crystal & method & adatom–Mo bond length (shortest) at the most stable site [Å] & z$_{ad}$ − z$_{top}$(clean) at the lowest-energy site [Å] & QTAIM (Bader) charge at the minimum-energy site [e] & abs(m$_s$) of the adatom from Hirshfeld partitioning, lowest-energy adsorption site [μ_B] \\
\hline
P monomer on Mo(110) & r2SCAN+rVV10 & 2.37 & 1.70 & -0.83 & 0.00 \\